Simulation summary

compound  symmetry  system  functional  work function [eV]
copper iridium oxide (Cu2IrO5)  C2/c  (132) facet, Cu0.5O (out of Cu2IrO5) termination above Cu1.5IrO4 (out of Cu2IrO5) and Cu2IrO5  r²SCAN  5.9
niobium nickel silicide (Nb6Ni16Si7)  Fm-3m  (100) facet, 4 Ni termination above 4 Ni and Nb  r²SCAN  4.8
inverse perovskite Ba3PbO (111)  -  Ba3Pb termination above O  r2SCAN+rVV10  2.8
intermetallic Y2Au2In (110)  P4/mbm  Y termination above Au  r²SCAN  3.3
strontium rhodium antimonide (SrRhSb)  P21/c  (10-1) facet, Rh termination above SrSb  r2SCAN+rVV10  3.4
UFeSi  Pnma  (100) surface, ending in Si over Fe  r²SCAN  4.2
Mn3GeC  I4/mcm  (101) surface, ending in C over Mn  r²SCAN  4.7
intermetallic CoIrZn6 (001)  Pmm2  2 Zn termination above CoZn  r²SCAN  4.5
SrAu4Cd2  I4/mmm  (101) surface, ending in 2 Au over Cd  r²SCAN  4.4
intermetallic Nb5Ga (010)  Cmmm  Nb termination above Nb and Nb  r²SCAN  4.6
AuNbS2  P-6m2  (10-10) surface, ending in Nb over AuS2  r²SCAN  3.7
intermetallic Fe8Al (110)  I4/mmm  3 Fe termination above 3 Fe  r²SCAN  4.8
SrCaCuGeSi2  Fmmm  (001) surface, ending in Ge over Cu  r²SCAN  5.0
Y2Ru4IrB4  Fmmm  (010) surface, ending in 2 B over 4 Ru  r²SCAN  5.3
yttrium magnesium germanide (Y2MgGe2)  P4/mbm  (100) facet, Mg termination above Ge  r²SCAN  3.9
intermetallic ZrRhZn (001)  Cmcm  ZrRh termination above Zn  r²SCAN  3.7
magnesium iridium palladium silicide (Mg4IrPdSi2)  P-6m2  (10-11) facet, Mg termination above Mg, MgSi and Ir  r²SCAN  3.4
Cr3S4-type FeTi2S4 (100)  -  a half-occupied layer of Fe termination above S  r²SCAN  4.0
Sr2CoScPO3 (001)  P4/nmm  O termination above Sr  r²SCAN  2.3
Sn4Se3S2 (20-1)  C2/m  Se termination above Sn  r2SCAN+rVV10  4.6
yttrium ruthenium boride (YRu4B4)  I41/acd  (101) facet, Ru termination above B and YB  r²SCAN  4.2
Fe5Ga3  Cmmm  (110) surface, ending in FeGa over 2 Fe  r²SCAN  4.1
tetragonal Nb5Ge3 (112)  -  Ge termination above 2 Nb  r²SCAN  4.3
intermetallic TiMnPd6 (001)  P4/mmm  2 Pd termination above TiPd  r²SCAN  4.6
La21Mn8C12Sb7 (100)  Fm-3m  La5Sb5 termination above 2 C  r²SCAN  3.0
magnesium iridium silicide (Mg3Ir3Si8)  F-43m  (100) facet, a half-occupied layer of Mg termination above 2 Si  r²SCAN  4.2
ordered W0.5Mo0.5 (100)  Fd-3m  a half-occupied layer of WMo termination above WMo  r²SCAN  3.7
niobium cobalt silicide (Nb2CoSi2)  Immm  (001) facet, Nb termination above CoSi2  r²SCAN  2.9
tin telluride (Sn2Te3)  Pnma  (102) facet, Sn termination above 2 Te  r2SCAN+rVV10  4.7
intermetallic La2Pd3AuSn4 (112)  P-4m2  PdSn termination above La2PdAuSn2  r²SCAN  4.0
calcium zinc germanide (CaZn2Ge2)  I4/mmm  (101) facet, Ca termination above Zn  r²SCAN  2.7
zirconium ruthenium arsenide (ZrRuAs)  P-62m  (10-10) facet, Ru termination above As  r²SCAN  4.0